## Ga4AlP2Sb3 (space group R3m)
PET-OMat-S (machine-learned potential) results
compression modulus: 53 GPa

## C5Ge3Si5Sn3 (space group R3m)
PET-OMat-S (machine-learned potential) results
compression modulus: 102 GPa

## OPb3Sn (space group Pm-3m)
PBE results
compression modulus: 53 GPa

## rock-salt zirconium(III) nitride
r2SCAN results
compression modulus: 264 GPa
experiment: bulk modulus 248 GPa